compound  space group  method  N(E) within ~0.4 eV of E_F [states/eV per atom]
Zr4MnRh3  P4/mmm  BEEF-vdW  0.789